Within HSE06, a defect pair of O-site N and In-site Ti in cubic In$_{2}$O$_{3}$ (charge +3, spin 1/2, on the In site with 6 O at a mean 2.19 Å, about C1 symmetry, nucleus: In with 5 O at 2.10 to 2.16 Å, 3.53 Å from the atom with the most spin) (remark: the isotropic part lacks core polarization) is found to have an isotropic hyperfine coupling constant a$_{iso}$ for ¹¹⁵In of 4.73 MHz and a ¹¹⁵In anisotropic HF coupling A$_{aniso}$ (A∥ = A$_{iso}$ + 2A_aniso) of 2.28 MHz.